{"formula": "TiZrTe3", "sg": "P21/m, #11", "xc": "r2SCAN", "crystal density [g/cm^3]": 6.33, "energy above the convex hull of competing phases [meV atom⁻¹]": 20, "energy of cohesion [eV per atom]": 4.39, "total density of states (TDOS) at EF [per eV per atom]": 0.45}
{"formula": "Sn3AgHf5", "sg": "P63/mcm, #193", "xc": "PBEsol", "magnetization M [Bohr magnetons per atom]": 0.00}
{"formula": "Sc6IrO12", "sg": "R-3", "xc": "PET-OMat corrected by r2SCAN", "CTE anisotropy Δα (max − min over a, b and c) between 300 K and 1200 K, from MD using a DFT-corrected force field [ppm/K]": 2.8, "magnitude of the mean CLTE, 300 K to 1200 K [ppm/K]": 10.6}
{"formula": "RaMn2As2", "sg": "I4/mmm", "xc": "r2SCAN", "magnetization M [Bohr magnetons per atom]": 0.00}
{"formula": "MoZrN(001) slab", "sg": "P4/nmm, #129", "xc": "r2SCAN", "E_surf [J/m2]": 1.48}
{"formula": "SrLi2SiTe4", "sg": "I-42m, #121", "xc": "HSE06", "calculated energy band gap [eV]": 1.32}
{"formula": "Fe4NbTi5(11-20) slab", "sg": "R-3m, #166", "case": "spin-restricted", "xc": "r2SCAN", "vacuum work function [eV]": 4.34}
{"formula": "InYO3", "sg": "Pm-3m, #221", "xc": "HSE06", "formation energy from the elements [eV per atom]": -1.97}